| Crystal | Symmetry | System | Method | Remark | Result |
|---|---|---|---|---|---|
| Ag4Au5Pd | Cmmm, No. 65 | - | WC | - | formation energy per atom -0.07 eV atom⁻¹ |
| FePtPd3Cu3 | Pmm2 | - | EAM (force field) | - | atomic volume 13.2 A^3/atom |
| Cs2AgAuSe2 | P-6m2 | - | HSE12 | doubtful: the gap is so narrow that the bands may be inverted | mh* (harmonic average over directions) 0.062 mₑ |
| PdLa4O7 | C2/m, No. 12 | -1% [001] uniaxial strain | HSE06 hybrid DFT | - | maximum distance from Pd to its first-shell neighbors 2.028 Å; mean transverse normal strain 0.258 % |